First-principles data

Within v2-sregTM, a sheet of trigonal lead bismuth sulfide (Pb2Bi2S5) (No. 164) (1 layer thick) is found to have an ionization potential of 6.3 eV. The point defect Cr_B in cubic silver tetracyanoborate (No. 215) (1 of 4 replaced) was studied in MACE-MPA-0+D3(BJ) (machine-learned potential), where its energy of substitution equals 3.5 eV. monoclinic Ga2Zr4BC (No. 10) was studied in HSE06 hybrid DFT, where its calculated E_gap equals 0.0 eV. Ca5N2SeS (Cm) was studied in r2SCAN meta-GGA, where its mixing energy relative to Ca5N2Se2 and Ca5N2S2 in the C2/m structure equals 2.413 meV atom⁻¹. The (100) facet of orthorhombic Ba-Mg-Ag compound Ba6Mg5Ag (No. 65) (9.0 Å slab) was studied in HSE06 hybrid DFT, where its calculated E_gap equals 0.0 eV. Within BLYP, the point defect Cd_Mg in tetragonal Mg-La-Sn compound MgLaSn2 (No. 121) (1 of 8 replaced) (remark: doubtful: it includes the strain energy of another functional's geometry) is found to have an energy of substitution of 0.3 eV. Within PET-OMat-S (machine-learned potential), orthorhombic Mn7As3P (No. 38) is found to have a mean atomic volume of 14 Å3/atom. The (11-20) facet of trigonal Fe-Co compound Fe3Co5 (No. 156) (4.9 Å slab) was studied in HSE06 hybrid DFT (remark: doubtful: the cells may differ in a second way, such as a distortion that only some of them made, so their differences needn't come from the stated change), where its electronic DOS in a window of about ±0.2 eV centered on the Fermi energy equals 0.199 states/eV per atom, its spin polarisation near the Fermi level equals -12.87 % and its max. atomic spin moment m_s equals 3.314 μ_B. The point defect v_Hf^× (site 3 of 3) in orthorhombic Ti2Hf3C2N3 (No. 44) (50 atoms per supercell, pure elements as reference) was studied in SevenNet-0 (machine-learned potential), where its E_form equals 4.6 eV. Within r2SCAN meta-GGA, Li substituting for Fe in FeSO4 (Pnma) (1 in 8) is found to have a calculated largest eigenvalue gap in the neighborhood of the Fermi level of 0.965 eV and a calculated gap between the highest occupied and lowest unoccupied levels of 0.000 eV. Within DFT (PBEsol), orthorhombic Hf-Fe-Ni compound Hf6FeNi (No. 69) is found to have a mean atomic volume of 18 Å3/atom. Within DFT (PBEsol), the (100) facet of tetragonal Zr-Ag compound Zr4Ag3 (No. 139) (5.0 Å slab) is found to have an E_vac − E_F of 3.6 eV. Within HSE06 hybrid DFT, tetragonal lanthanum scandium germanide (La2ScGe2) (No. 127) is found to have an electronic DOS in a window of about ±0.4 eV centered on the Fermi energy of 0.542 states/eV per atom. The point defect v_Se^× (site 1 of 5) in trigonal ordered Hf0.8Ti0.2Se2 (No. 164) (45 atoms per supercell, pure elements as reference) was studied in GAM (remark: doubtful: it includes the strain energy of another functional's geometry), where its E_form equals 2.6 eV. The (100) facet of orthorhombic zirconium nickel boride (ZrNi5B2) (No. 71) (6.7 Å slab) was studied in HSE03, where its electronic DOS in a window of about ±0.2 eV centered on the Fermi energy equals 0.406 states/eV per atom. MoSi3C4 (Pmm2) was studied in HSE06 hybrid DFT, where its bulk modulus B_0 equals 228 GPa. Within DFT (PBEsol), a (110) film of Zr3Ag5 (about 7 Å thick, with Mg for the outermost Ag) is found to have an E_vac − E_F of 4.1 eV. The point defect Pb_Li in rhombohedral lithium hexafluorotantalate (No. 148) (1 of 4 replaced) was studied in DFT (PBEsol), where its total spin magnetic moment of the cell equals 1 μ_B and its max. atomic spin moment m_s equals 0.249 μ_B. Within r2SCAN meta-GGA, the (101) facet of tetragonal Sr-La-Zn compound SrLa3Zn2 (No. 123) (7.2 Å slab) is found to have a calculated E_gap of 0.0 eV. The point defect v_Ir^× in hexagonal Hf-Cr-Ir compound Hf2Cr3Ir (No. 194) (periodic cell with 36 atoms) was studied in r2SCAN meta-GGA, where its electronic DOS in a window of about ±0.4 eV centered on the Fermi energy equals 0.929 states/eV per atom. Within r2SCAN meta-GGA, the (100) surface of GdVO4 (I41/amd) (10.8 Å film) is found to have an ionization potential of 7.5 eV. Nb substituting for Si in Ni3Si (Pm-3m) (1 in 8) was studied in DFT (PBEsol), where its electronic DOS in a window of about ±0.4 eV centered on the Fermi energy equals 0.546 states/eV per atom. Within HSE06 hybrid DFT, trigonal Ca6Sb5P (No. 157) (remark: doubtful: it includes the strain energy of another functional's geometry) is found to have a mixing energy relative to CaP and CaSb in the P-62m structure of 13.74 meV atom⁻¹. The point defect Hf_Zr^× in cubic ordered Hf0.5Zr0.5Ta2 (No. 216) (24 atoms per supercell, pure elements as reference) was studied in BEEF-vdW (remark: doubtful: it includes the strain energy of another functional's geometry), where its E_form equals 0.0 eV.